{"compound": "KGdTe4", "space_group": "P4/nbm", "system": "(100) surface plane, film thickness 6.7 Å", "method": "HSE12s", "calculated electronic band gap [eV]": 1.49}
{"compound": "ordered Ga0.5Al0.5P", "space_group": "P2_1/m", "system": "(001) surface plane, film thickness 12.9 Å", "method": "DFT (PBEsol)", "surface energy per unit area [J m-2]": 0.42}
{"compound": "In2AlAsSb2", "space_group": "P3m1", "system": "neutral missing Sb atom (site 3 of 4), 36-atom simulation cell", "method": "DFT (PBEsol)", "calculated energy gap between occupied and unoccupied states [eV]": 0.000}
{"compound": "InGa5Se5S", "space_group": "Cm", "system": "nanosheet, number of layers: 1", "method": "DFT (LDA)", "electron band mass [m_e]": 0.15}